DFT results

According to PBEsol, NiPtCo4 (#191) has a polycrystalline shear wave velocity of 2.706 km s⁻¹ and a θD^el of 401.7 K.

According to MACE-MPA-0 (machine-learned potential), Sc8Te7Se5 (P1) has a polycrystalline shear wave velocity of 2.313 km s⁻¹ and a θD^el of 250.2 K.

At the MACE-MPA-0 (machine-learned potential) level, V4Fe3CoPt2Ni6 (C2) shows a polycrystalline shear wave velocity of 3.023 km s⁻¹ and a θD^el of 436.4 K.

At the PET-MAD-S 1.6 (machine-learned potential) level, HgCd4SeTe4 (#1) shows a polycrystalline shear wave velocity of 1.458 km s⁻¹ and a θD^el of 150.7 K.

At the MACE-MPA-0 (machine-learned potential) level, Fe5W3B8 (C2) shows a polycrystalline shear wave velocity of 3.592 km s⁻¹ and a θD^el of 572.6 K.

According to PET-MAD-S 1.6 (machine-learned potential), Zr4Rh4SbAs3 (P-43m) has a polycrystalline shear wave velocity of 2.656 km s⁻¹ and a θD^el of 330.3 K.

At the PET-OMat-S (machine-learned potential) level, Ir2Zr12TeSe3 (#174) shows a polycrystalline shear wave velocity of 2.342 km s⁻¹ and a θD^el of 284.8 K.

According to PET-OMAD-S (machine-learned potential), Au8Sc5Hf (#65) has a polycrystalline shear wave velocity of 1.917 km s⁻¹ and a θD^el of 240.5 K.